r2SCAN+U predicts that magnesium nickel oxide (MgNi2O4) (I41/amd) has a density of 4.90 g/cm³ and an energy above competing phases of 37 meV/atom.

r2SCAN predicts that the (110) surface plane of Fe2RhAl2 intermetallic (I4/mmm) has a work function of 4.81 eV.

HSE06 predicts that strontium calcium lutetium oxide (SrCa3Lu8O16) (Pm) has a calculated band gap of 5.34 eV.

r2SCAN gives Al8CN6O (Pmn21) a formation energy of -1.58 eV per atom.

r2SCAN predicts that barium gold tin selenide (BaAu2SnSe4) (P-421c) has a formation energy of -0.82 eV per atom.

r2SCAN predicts that LiFe2Ir4Ga intermetallic (I41/amd) has a volume of 13.2 Å³ per atom.

band alignment (HSE06, as a correction to r2SCAN+rVV10) gives the (010) surface plane of rubidium protactinium bromide (RbPaBr6) (R-3m) a limiting barrier from rutile TiO2 by HSE06 of -0.71 eV, a barrier for holes from rutile TiO2 by HSE06 of -0.71 eV and a barrier for electrons from rutile TiO2 by HSE06 at the most stable face of 0.47 eV.

r2SCAN predicts that O24SiSr23 (Pm) has a formation energy of -2.90 eV per atom.

band alignment in G0W0 (on r2SCAN's bands) predicts that the (001) surface of Ba2CaBeO4 (P21/c) (remark: about 1.5 eV more on a face of like energy) has an ionisation energy by G0W0 at the most stable face of 3.29 eV and an electron affinity by G0W0 of -1.86 eV.

r2SCAN gives GeHf3O8 (P-43m) an electronic permittivity by r2SCAN of 4.58.

r2SCAN+rVV10 gives HgIn2Se4 (I-4) a mean surface energy of the equilibrium shape of 0.54 J/m², a share of the equilibrium shape on its main form of face of 52 %, a flatness of the equilibrium shape of 1, an elongation of the equilibrium shape of 1.12, a sphericity of the equilibrium shape of 0.94 and a formation energy of a 5 nm particle of -0.451 eV per atom.

HSE06 predicts that cesium iridium oxide (CsIrO3) (P63/mmc) has a calculated band gap of 1.35 eV.

OFR2 gives OsIr3Pt4Si4 (P-43m) a calculated band gap of 0.00 eV.

r2SCAN predicts that the (103) surface of Zn6As3Br2Cl (I212121) has a surface energy of 0.31 J/m².

an independent-particle absorption spectrum (r2SCAN+U, shifted to HSE06's gap) predicts that Cs6GaInNb8O48W8 (P1) (gap: HSE06, wavelength: 589, thickness: 500) has a calculated height of the onset of absorption above the band gap of 0.07 eV, a refractive index at 589 nm of 2.28 and a birefringence at 589 nm of 0.063.

r2SCAN+U gives magnesium nickel manganese oxide (Mg2NiMnO4) (P4/mmm) a calculated least direct gap of 1.86 eV.

r2SCAN gives samarium nickel antimonide (Sm3Ni3Sb4) (I-43d) a volume of 21.9 Å³ per atom.

r2SCAN gives manganese mononitride (P4/mmm) a shear modulus of 76 GPa and a Young's modulus of 189 GPa.

r2SCAN gives Tm6Ni3Zn2 intermetallic (Imm2) (remark: 4f moments left out; the magnetic order is undecided) a largest atomic moment of 0.07 μB, a magnetisation of 0.02 T and a size of the spin polarisation at Fermi level of 5 %.

r2SCAN predicts that the (100) surface plane of cobalt aluminum germanide (Co6AlGe) (P4/mmm) has an adsorption energy of C by r2SCAN of 2.12 eV, an adsorption energy of CH3 by r2SCAN of 0.33 eV and an adsorption energy of C less that of CH3 by r2SCAN of 1.80 eV.

r2SCAN+D4 gives GaAl2Se3 (C2/m) a formation energy of -0.77 eV per atom.

r2SCAN+rVV10 gives the (40-41) surface plane of platinum telluride (PtTe6) (R-3) a work function of 4.94 eV.

r2SCAN predicts that zirconium cadmium nitride (Zr36Cd18N19) (Amm2) has a formation energy of -1.10 eV per atom.

r2SCAN predicts that As8GaO32Sc7 (Fmm2) (spin polarisation off) has a volume of 11.4 Å³ per atom.